{"formula": "Cu(110) (clean surface)", "case": "reaction MoO2Cl2 → MoO2Cl* + Cl* at a full inhibitor layer of (dimethylamino)trimethylsilane (bound by SiMe3(NMe2) → SiC5H14N* + ½ H2; 1.9 per nm²), 1.08 nm² periodic slab model", "xc": "r2SCAN+rVV10", "remark": "not checked against measurements", "ΔE_rxn (separated reactants → adsorbed products) [eV]": -2.14}
{"formula": "(110) face of tungsten with a half monolayer of atomic oxygen adsorbed in threefold hollow positions (2×1 periodicity)", "case": "reaction [C4H9S]* + Hf(NMe2)4 → NMe2* + [C4H9S]Hf(NMe2)3 (Hf(NMe2)4 = tetrakis(dimethylamido)hafnium) at a full inhibitor layer of butanethiol (bound by BuSH → C4H9S* + ½ H2; 5.3 per nm²), less one molecule per cell,, 1.70 nm² periodic slab model", "xc": "optB88-vdW//r2SCAN+rVV10", "remark": "not checked against measurements; from a constrained structure, not a true saddle; the reference layer relaxed to a lower form", "transition-state level, with the zero of energy at the separated reactants [eV]": 2.39, "surface reaction barrier starting from the adsorbed state [eV]": 3.23}
{"formula": "amorphous HfO2 with 6.7 OH per nm²", "case": "HfCl4 adsorbed on a full inhibitor layer of 1,2,4-triazole (bound by triazole + OH* → C2H2N3* + H2O; 4.2 per nm²), less one molecule per cell,, 1.19 nm² cell", "xc": "transition-state theory on optB88-vdW//r2SCAN+rVV10", "remark": "not checked against measurements; one patch of a glass that a learned potential made; the adsorbed precursor has a lower state, perhaps behind a barrier; with estimated vibrations", "Arrhenius activation energy for molecular desorption (250 °C) [eV]": 1.40, "log10 of the molecular desorption rate constant in s⁻¹ at 150 °C": 0.8, "log10 of the molecular desorption rate constant in s⁻¹ at 250 °C": 4.0, "log10 of the molecular desorption rate constant in s⁻¹ at 350 °C": 6.2}
{"formula": "clean TiN(100)", "case": "Mo(CO)6 adsorbed on a full inhibitor layer of butanethiol (bound by BuSH → C4H9S* + ½ H2; 5.6 per nm²), less one molecule per cell,, cell footprint 1.78 nm², gas pressure set to 10 Pa", "xc": "transition-state theory on rev-vdW-DF2//r2SCAN+rVV10", "remark": "not checked against measurements; the reference layer relaxed to a lower form; with estimated vibrations", "log10 of the equilibrium site occupancy (fraction of sites) by the intact molecule at 250 °C, neglecting reactions": -10.3}